DFT results

* Ca2Y2CBi2 in P-6m2: GGA-PBE (remark: doubtful: it includes the strain energy of another functional's geometry) ΔHf -0.3 eV atom⁻¹
* B2 VRu in Pm-3m: GGA-PBEsol incompressibility 277 GPa
* VTiSi4 in Amm2, orthorhombic, -1.5% uniaxial strain along [001]: GGA-PBE electronic density of states near the Fermi level (within about 0.2 eV) 0.527 states/eV per atom, strain-induced change in total energy 1.516 meV atom⁻¹, applied uniaxial stress (σ > 0 for tension) -2.276 GPa
* Ni2PdCo2 in R-3m, rhombohedral, at 20 GPa: r²SCAN theoretical bandgap 0.0 eV
* WSSe in P-6m2, hexagonal, -2% biaxial strain in the (0001) plane: GFN1-xTB (tight binding) V/N 17 Å^3/atom
* Hf2CN in Pmmn: r²SCAN theoretical bandgap 0.0 eV
* Ga5NP4 in R3m, rhombohedral: MACE-MPA-0 (machine-learned potential) minimum optical phonon frequency ω_min at the Γ point (imaginary modes negative) 53.26 1/cm
* NiBiLa2O6 in P4/mmm, tetragonal: GGA-PBEsol theoretical bandgap 0.0 eV